Task: estimate the r²SCAN+rVV10//rev-vdW-DF2 result for the sublimation 1/2 La2(C5H4Me)4(OiPr)2(s) → LaC15H21O(g) (molecular crystal, SG P21/c, 2 f.u./primitive cell, hypothetical packing modeled on the Y analog) (remark: the same calculation in rev-vdW-DF2 missed its lab check on differences between like compounds).
Answer: static sublimation energy without vibrational contributions 201.0 kJ/mol and ΔH_subl at 298 K (est., static energy less 2RT) 196.0 kJ/mol

Task: estimate the PBE0-D4//rev-vdW-DF2 result for the sublimation Yb2(dme)2(C3HF6O)6(s) → Yb2(dme)2(C3HF6O)6(g) (C3HF6O has SMILES [O-]C(C(F)(F)F)C(F)(F)F) (molecular crystal, SG P21/c, 2 f.u./primitive cell, disordered structure treated as ordered) (remark: the same calculation in rev-vdW-DF2 missed its lab check on differences between like compounds).
Answer: static sublimation energy without vibrational contributions 146.1 kJ/mol, ΔH_subl at 298 K (est., static energy less 2RT) 141.2 kJ/mol and D4 term of the sublimation energy excluding zero-point and thermal effects 151.8 kJ/mol

Q: What does rev-vdW-DF2 give for the sublimation 1/2 Ga2(tBu)4(CH5N2)2(s) → GaC9H23N2(g) (CH5N2 has SMILES C[N-]N) (molecular crystal, P21/c, Z = 2 per primitive cell, hypothetical packing taken from the Al analogue, ordered model of a disordered structure) (remark: this method missed its lab check on differences between like compounds; this functional's sublimation energies depend on the pseudopotentials)?
A: The static sublimation energy without vibrational contributions is 143.4 kJ/mol and the solid-to-gas enthalpy change at 298 K is 139.5 kJ/mol.

Q: What does r²SCAN+rVV10//rev-vdW-DF2 give for solid C7H20BNOSi (SMILES [BH3-][N+]1([Si](C)(C)C)CCOCC1) (molecular crystal, space group P21/c, Z = 4 in the primitive cell) (remark: the same calculation in rev-vdW-DF2 missed its lab check on differences between like compounds)?
A: The static sublimation energy without vibrational contributions is 106.8 kJ/mol and the solid-to-gas enthalpy change at 298 K is 101.5 kJ/mol.

Q: What does rev-vdW-DF2 give for Lu(iPr-guan)3(s) (molecular crystal, SG P-1, 2 f.u./primitive cell, hypothetical packing modeled on the Er analog) (remark: this method missed its lab check on differences between like compounds; this functional's sublimation energies depend on the pseudopotentials)?
A: The static sublimation energy without vibrational contributions is 150.6 kJ/mol, the solid-to-gas enthalpy change at 298 K is 147.1 kJ/mol, the negative of the intermolecular lattice energy is 160.1 kJ/mol and the single-molecule energy change on optimisation in vacuo from the solid-state geometry is -9.5 kJ/mol.

Task: estimate the r²SCAN+rVV10//rev-vdW-DF2 result for solid Fe(C7H6N)(C5H5) (C7H6N has SMILES N#CC[c-]1cccc1) (molecular crystal, space group P21/c, 4 formula units per primitive cell) (remark: the same calculation in rev-vdW-DF2 missed its lab check on differences between like compounds).
Answer: static sublimation energy without vibrational contributions 109.7 kJ/mol and solid-to-gas enthalpy change at 298 K 104.1 kJ/mol

Task: estimate the PBE0-D4//rev-vdW-DF2 result for solid Os(cod)(C6H4F2) (C6H4F2 has SMILES Fc1ccc(F)cc1) (hypothetical molecular crystal, packing as in the Ru analogue, space group P212121, 4 formula units per primitive cell) (remark: the same calculation in rev-vdW-DF2 missed its lab check on differences between like compounds).
Answer: static sublimation energy without vibrational contributions 93.2 kJ/mol, ΔH_subl at 298 K (est., static energy less 2RT) 88.2 kJ/mol and D4 term of the sublimation energy excluding zero-point and thermal effects 101.6 kJ/mol

Q: What does r²SCAN+rVV10//rev-vdW-DF2 give for the sublimation Ga2(CH2SiMe3)4(OSiMe3)2(s) → Ga2(CH2SiMe3)4(OSiMe3)2(g) (CH2SiMe3 has SMILES C[Si](C)(C)[CH2-]) (molecular crystal, SG P-1, 2 f.u./primitive cell, hypothetical packing modeled on the In analog) (remark: the same calculation in rev-vdW-DF2 missed its lab check on differences between like compounds)?
A: The static sublimation energy without vibrational contributions is 155.0 kJ/mol and the ΔH_subl at 298 K (est., static energy less 2RT) is 150.0 kJ/mol.

Task: estimate the r²SCAN-D4//rev-vdW-DF2 result for solid Ru(C11H19Si)2 (C11H19Si has SMILES CC1(C)C=C[C-]([Si](C)(C)C)C=C1) (molecular crystal, space group P21/c, 8 formula units per primitive cell, hypothetical packing copied from the Fe analogue) (remark: the same calculation in rev-vdW-DF2 missed its lab check on differences between like compounds).
Answer: static sublimation energy without vibrational contributions 100.0 kJ/mol, ΔH_subl at 298 K (est., static energy less 2RT) 95.1 kJ/mol and D4 term of the sublimation energy excluding zero-point and thermal effects 83.8 kJ/mol

Task: estimate the rev-vdW-DF2 result for the sublimation Ga2(C5H4N)2(Me)4(s) → Ga2(C5H4N)2(Me)4(g) (C5H4N has SMILES [c-]1ccccn1) (molecular crystal, SG C2/c, 4 f.u./primitive cell, disordered structure treated as ordered) (remark: this method missed its lab check on differences between like compounds; this functional's sublimation energies depend on the pseudopotentials).
Answer: static sublimation energy without vibrational contributions 119.6 kJ/mol, solid-to-gas enthalpy change at 298 K 115.3 kJ/mol, negative of the intermolecular lattice energy 124.7 kJ/mol and single-molecule energy change on optimisation in vacuo from the solid-state geometry -5.1 kJ/mol

Q: What does r²SCAN+rVV10//rev-vdW-DF2 give for solid Zr(C5H9N2)4 (C5H9N2 has SMILES CC(=N)C=C(C)[NH-]) (molecular crystal, space group P21/c, 8 formula units per primitive cell) (remark: the same calculation in rev-vdW-DF2 missed its lab check on differences between like compounds)?
A: The static sublimation energy without vibrational contributions is 179.6 kJ/mol and the ΔH_subl at 298 K (est., static energy less 2RT) is 174.6 kJ/mol.

Q: What does r²SCAN+rVV10//rev-vdW-DF2 give for the sublimation 1/3 Al3(CH2SiMe3)6H3(s) → AlC8H23Si2(g) (CH2SiMe3 has SMILES C[Si](C)(C)[CH2-]) (molecular crystal, SG P21/c, 4 f.u./primitive cell, disordered structure treated as ordered) (remark: the same calculation in rev-vdW-DF2 missed its lab check on differences between like compounds)?
A: The static sublimation energy without vibrational contributions is 153.5 kJ/mol and the ΔH_subl at 298 K (est., static energy less 2RT) is 148.6 kJ/mol.

Task: estimate the PBE0-D4//rev-vdW-DF2 result for solid Ru(C10H16)(cod) (C10H16 has SMILES C=C[CH-]CCC(C)=C([CH2-])C) (molecular crystal, orthorhombic, Pbca, Z = 8) (remark: the same calculation in rev-vdW-DF2 missed its lab check on differences between like compounds).
Answer: static sublimation energy without vibrational contributions 96.3 kJ/mol, ΔH_subl at 298 K (est., static energy less 2RT) 91.4 kJ/mol and D4 term of the sublimation energy excluding zero-point and thermal effects 115.4 kJ/mol

Task: estimate the PBE0-D4//rev-vdW-DF2 result for solid Ca(C11H14F6NO3)2 (C11H14F6NO3 has SMILES CCOCCOCCN=C(C=C([O-])C(F)(F)F)C(F)(F)F) (hypothetical molecular crystal, packing as in the Ba analogue, space group P21, 4 formula units per primitive cell) (remark: the same calculation in rev-vdW-DF2 missed its lab check on differences between like compounds).
Answer: static sublimation energy without vibrational contributions 109.2 kJ/mol, ΔH_subl at 298 K (est., static energy less 2RT) 104.3 kJ/mol and D4 term of the sublimation energy excluding zero-point and thermal effects 148.8 kJ/mol

Task: estimate the PBE0-D4//rev-vdW-DF2 result for solid Tl(diglyme)(hfac) (orthorhombic molecular crystal, Pnma (No. 62), Z = 4) (remark: the same calculation in rev-vdW-DF2 missed its lab check on differences between like compounds).
Answer: static sublimation energy without vibrational contributions 120.2 kJ/mol, solid-to-gas enthalpy change at 298 K 115.6 kJ/mol and D4 term of the sublimation energy excluding zero-point and thermal effects 123.0 kJ/mol

Task: estimate the r²SCAN+rVV10//rev-vdW-DF2 result for the sublimation 1/2 Mg2(tBu)4(s) → MgC8H18(g) (molecular crystal, space group P21/c, Z = 4 in the primitive cell) (remark: the same calculation in rev-vdW-DF2 missed its lab check on differences between like compounds).
Answer: static sublimation energy without vibrational contributions 136.1 kJ/mol and ΔH_subl at 298 K (est., static energy less 2RT) 131.1 kJ/mol

Task: estimate the rev-vdW-DF2 result for the sublimation of solid Cu4(O2CCF3)4 to gaseous Cu4(O2CCF3)4 (molecular crystal, SG P21/c, 4 f.u./primitive cell, disordered structure treated as ordered) (remark: this method missed its lab check on differences between like compounds; this functional's sublimation energies depend on the pseudopotentials).
Answer: static sublimation energy without vibrational contributions 134.2 kJ/mol, ΔH_subl at 298 K (est., static energy less 2RT) 129.3 kJ/mol, negative of the intermolecular lattice energy 149.6 kJ/mol and single-molecule energy change on optimisation in vacuo from the solid-state geometry -15.4 kJ/mol

Q: What does r²SCAN+rVV10//rev-vdW-DF2 give for the release of one mole of NiC16H40O8Sb2 gas from 1/2 mol of crystalline Ni2(C8H20O4Sb)4 (molecular crystal, space group P-1, Z = 1 in the primitive cell) (remark: the same calculation in rev-vdW-DF2 missed its lab check on differences between like compounds)?
A: The static sublimation energy without vibrational contributions is 232.5 kJ/mol and the ΔH_subl at 298 K (est., static energy less 2RT) is 227.5 kJ/mol.